DFT results

Crystal & Space group & System & Theory & Remark & Result \\
\hline
Sn2SeSO8 & - & sheet & DFT-PBE & doubtful & E$_{vac}$ − E$_{VBM}$ 7.57 eV \\
Ti$_{2}$ZrCN$_{2}$ & P3m1, no. 156 & N-site B (BN) (next to 6 Ti), 25% B-doped & WC & - & density of states within about 0.4 eV of the Fermi energy 0.323 states/eV per atom \\
GeTiO$_{4}$ & Cmmm, no. 65 & (100)-oriented surface, 6.5-Å-thick slab & SevenNet-0 (machine-learned potential) & - & surface formation energy 0.32 J/m^2 \\
Si$_{3}$Ge$_{2}$Sn & Imm2, no. 44 & (100)-oriented surface, H-terminated 8.1 Å slab & SCAN & - & E$_{vac}$ − E$_{VBM}$ 4.67 eV \\
W3MoSe4Te4 & Pm & - & r²SCAN+rVV10 & - & a 6.098 Å; unit-cell edge length b 3.382 Å; unit-cell parameter c 14.34 Å \\
NiIn2 & I4/mcm & - & DFT-PBE & - & volume per atom 19.1 A^3/atom \\
Zr2SnMoTe8 & P2/m & - & rVV10 & not the ground state & density of states within about 0.4 eV of the Fermi energy 0.541 states/eV per atom; spin polarization ratio near the Fermi energy 14.46 %; highest spin moment of any atom 0.729 μB \\
Cr$_{2}$Al & - & thin film exposing the (110) face, thickness of about 8 Å, with substitution of the outermost Al by Mg & DFT-PBEsol & - & work function φ 4.26 eV \\
Re$_{3}$MoS$_{5}$Se$_{3}$ & Pm, no. 6 & - & PBE+D3(BJ) & - & volume per atom 18.1 A^3/atom \\
L12 AuCu3 & Pm-3m & - & SCAN & - & density of states within about 0.4 eV of the Fermi energy 0.291 states/eV per atom \\
Sc$_{2}$Pt & Pnma, no. 62 & (001)-oriented surface, 16.5-Å-thick slab & DFT-PBE & - & surface formation energy 1.25 J/m^2 \\
ordered InSe$_{0.5}$S$_{0.5}$ & R3m, no. 160 & 2D form, N = 4 layers & DFT-PBE & doubtful & electron affinity χ 5.19 eV \\